At the CCSD(T)//ωB97X-D3(BJ) level, the gas-phase dissociative ionization e⁻ + OEt → C2H5⁺ + O + 2 e⁻ (parent molecule: ethoxyl radical) (remark: not checked against measurements; a structure keeps a stray imaginary mode) shows a thermochemical onset at 0 K of 11.97 eV.
At the B2GP-PLYP-D3(BJ)//ωB97X-D3(BJ) level, the electron-induced loss of a singly charged chlorine cation from gas-phase TiCl(NH2)2 leaving neutral Ti(NH2)2 and 2 free electrons (remark: not checked against measurements) shows a thermochemical onset at 0 K of 17.95 eV.
According to ωB97M-V//ωB97X-D3(BJ), the gas-phase ion-pair formation e⁻ + InEt2(hmds) → InEt(hmds)⁺ + C2H5⁻ + e⁻ (hmds: bis(trimethylsilyl)amido) (remark: not checked against measurements) has a thermochemical onset at 0 K of 8.36 eV.
According to r2SCAN-D4//ωB97X-D3(BJ), the gas-phase dissociative ionization e⁻ + Si(NH2)(NMe2) → Si(NH2)⁺ + NMe2 + 2 e⁻ (remark: not checked against measurements) has a thermochemical onset at 0 K of 10.50 eV.
At the PBE0-D3(BJ)//ωB97X-D3(BJ) level, dissociative electron capture by gaseous SiF3(OCH2CF3) to form the SiF3⁻ anion and neutral OCH2CF3 (remark: not checked against measurements) shows a thermochemical onset at 0 K of 2.79 eV.
At the r2SCAN-D4//ωB97X-D3(BJ) level, the electron-induced loss of a singly charged fluorine cation from gas-phase PbF2 leaving neutral PbF and 2 free electrons (remark: not checked against measurements) shows a thermochemical onset at 0 K of 22.01 eV.
According to B2GP-PLYP-D3(BJ)//ωB97X-D3(BJ), the gas-phase dissociative ionization e⁻ + iPr-amd → (CH3)2CHNC(CH3)NC(CH3)2⁺ + H + 2 e⁻ (parent molecule: the neutral radical of the N,N'-diisopropylacetamidinato ligand) (remark: not checked against measurements) has a thermochemical onset at 0 K of 9.00 eV.
According to PBE0-D3(BJ)//ωB97X-D3(BJ), the gas-phase dissociative ionization e⁻ + Ru(cod)(CO)2 → Ru(cod)(CO) + CO⁺ + 2 e⁻ (cod: 1,5-cyclooctadiene) (remark: not checked against measurements) has a thermochemical onset at 0 K of 15.85 eV.
At the ωB97M-V//ωB97X-D3(BJ) level, the reaction GeH3(NH2)(g) + e⁻ → GeH2(NH2)⁺(g) + H(g) + 2e⁻ (remark: not checked against measurements) shows a thermochemical onset at 0 K of 10.21 eV.
According to B2GP-PLYP-D3(BJ)//ωB97X-D3(BJ), electron-impact ion-pair formation from gas-phase GaFI giving GaI⁺ and F⁻ (remark: not checked against measurements) has a thermochemical onset at 0 K of 8.94 eV.
At the ωB97M-V//ωB97X-D3(BJ) level, electron-impact dissociative attachment of SiOBr gas forming SiBr and O⁻ (remark: not checked against measurements) shows a thermochemical onset at 0 K of 4.10 eV.
According to ωB97M-V//ωB97X-D3(BJ), the reaction ZnClBr(g) + e⁻ → ZnCl⁺(g) + Br(g) + 2e⁻ (remark: not checked against measurements) has a thermochemical onset at 0 K of 12.68 eV.
According to PBE0-D3(BJ)//ωB97X-D3(BJ), the gas-phase dissociative electron attachment e⁻ + Mo(CO)(CNMe) → Mo(CNMe)⁻ + CO (CNMe: methyl isocyanide) (remark: not checked against measurements; a ground state's spin is unsure) has a thermochemical onset at 0 K of 0.99 eV.
At the B2GP-PLYP-D3(BJ)//ωB97X-D3(BJ) level, the gas-phase dissociative ionization e⁻ + GaH2(NMe3) → GaH(NMe3)⁺ + H + 2 e⁻ (remark: not checked against measurements) shows a thermochemical onset at 0 K of 8.53 eV.
At the CCSD(T)//ωB97X-D3(BJ) level, the gas-phase dissociative electron attachment e⁻ + AlCl2Br → AlClBr + Cl⁻ (remark: not checked against measurements) shows a thermochemical onset at 0 K of 1.41 eV.
At the B2GP-PLYP-D3(BJ)//ωB97X-D3(BJ) level, the reaction MoF2Cl2(g) + e⁻ → MoF2Cl⁺(g) + Cl(g) + 2e⁻ (remark: not checked against measurements) shows a thermochemical onset at 0 K of 12.54 eV.
According to ωB97M-V//ωB97X-D3(BJ), the gas-phase dissociative ionization e⁻ + Hf(NMe2)(OH)3 → Hf(OH)3⁺ + NMe2 + 2 e⁻ (remark: not checked against measurements) has a thermochemical onset at 0 K of 10.35 eV.
According to CCSD(T)//ωB97X-D3(BJ), the gas-phase dissociative ionization e⁻ + SiMe(CF3) → Si(CF3)⁺ (rearranged) + CH3 + 2 e⁻ (remark: not checked against measurements) has a thermochemical onset at 0 K of 9.84 eV.
According to B2GP-PLYP-D3(BJ)//ωB97X-D3(BJ), the gas-phase dissociative electron attachment e⁻ + GeEt3 → GeEt2⁻ + C2H5 (remark: not checked against measurements) has a thermochemical onset at 0 K of 1.35 eV.
According to PBE0-D3(BJ)//ωB97X-D3(BJ), the gas-phase dissociative ionization e⁻ + Ti(SH)4 → Ti(SH)3 + SH⁺ + 2 e⁻ (remark: not checked against measurements) has a thermochemical onset at 0 K of 13.37 eV.
According to B2GP-PLYP-D3(BJ)//ωB97X-D3(BJ), dissociative attachment (e + NiS → Ni⁻ + S, gas phase) (remark: not checked against measurements) has a thermochemical onset at 0 K of 2.12 eV.
At the B2GP-PLYP-D3(BJ)//ωB97X-D3(BJ) level, dissociative electron capture by gaseous SiH2FCl to give SiH2Cl⁻ and atomic fluorine (remark: not checked against measurements) shows a thermochemical onset at 0 K of 4.80 eV.
At the PBE0-D3(BJ)//ωB97X-D3(BJ) level, the S⁺ + Hf + 2e⁻ channel in the electron ionization of gas-phase HfS (remark: not checked against measurements; includes a large, rough spin-orbit shift; an atom's spin-orbit lowering may be too small) shows a thermochemical onset at 0 K of 16.34 eV.
At the r2SCAN-D4//ωB97X-D3(BJ) level, the gas-phase dissociative electron attachment e⁻ + IrOCl → IrCl⁻ + O (remark: not checked against measurements; a ground state's spin is unsure) shows a thermochemical onset at 0 K of 3.60 eV.
According to B2GP-PLYP-D3(BJ)//ωB97X-D3(BJ), the electron-induced loss of a singly charged fluorine cation from gas-phase WFCl2 leaving neutral WCl2 and 2 free electrons (remark: not checked against measurements; a ground state's spin is unsure) has a thermochemical onset at 0 K of 23.12 eV.
According to B2GP-PLYP-D3(BJ)//ωB97X-D3(BJ), electron-impact dissociative attachment of SnH2Cl gas forming SnHCl and H⁻ (remark: not checked against measurements) has a thermochemical onset at 0 K of 0.96 eV.
At the B2GP-PLYP-D3(BJ)//ωB97X-D3(BJ) level, the gas-phase EI fragmentation pathway Co(CO)(NO)(PF3) + e⁻ → [Co(NO)(PF3)]⁺ + CO + 2e⁻ (remark: not checked against measurements) shows a thermochemical onset at 0 K of 8.67 eV.
According to CCSD(T)//ωB97X-D3(BJ), dissociative electron capture by gaseous CHClBr2 to give CHClBr⁻ and atomic bromine (remark: not checked against measurements) has a thermochemical onset at 0 K of 0.94 eV.
At the PBE0-D3(BJ)//ωB97X-D3(BJ) level, the reaction SiCl(NH2)(g) + e⁻ → SiCl(g) + NH2⁻(g) (remark: not checked against measurements) shows a thermochemical onset at 0 K of 3.84 eV.
At the r2SCAN-D4//ωB97X-D3(BJ) level, the gas-phase dissociative ionization e⁻ + HOCH2CH2OH → HOCHCH2OH + H⁺ + 2 e⁻ (parent molecule: ethylene glycol) shows a thermochemical onset at 0 K of 17.35 eV.
At the PBE0-D3(BJ)//ωB97X-D3(BJ) level, the gas-phase dissociative electron attachment e⁻ + Sr(O2CH)2 → Sr(O2CH) + O2CH⁻ (remark: not checked against measurements) shows a thermochemical onset at 0 K of 2.08 eV.
At the r2SCAN-D4//ωB97X-D3(BJ) level, dissociative electron capture by gaseous Si(CF3)F to give Si(CF3)⁻ and atomic fluorine (remark: not checked against measurements) shows a thermochemical onset at 0 K of 4.10 eV.